Calculated properties

[r²SCAN] Cu4TeSe5 (space group Pmmn): ρ = 6.15 g/cm³, energy relative to competing phases = 101 meV/atom, cohesion energy = 3.11 eV atom⁻¹, N(EF) = 0.64 per eV per atom
[r2SCAN+rVV10] As4 Mg1 (space group P4₁2₁2): bulk modulus K = 52 GPa